Calculated properties

r2SCAN, from the optical spectrum gives Cs2GeH3 (P3m1) a Drude plasma frequency of 1.63 eV. r2SCAN, for the best-conducting or the mean polarisation predicts that AsNiV (Pnma) (remark: above a zero of ε1 at 3.97 eV that is too damped to count) has a ħω_p of the lowest plasmon (most conductive polarisation or polarisation average) of 21.06 eV. HSE06 hybrid DFT predicts that KFeOS (Cmcm) has a calculated E_gap of 3.03 eV. r2SCAN+rVV10 predicts that As5Br4Ga5H5I (Cm) has a calculated E_P at the smallest direct gap of 7.31 eV.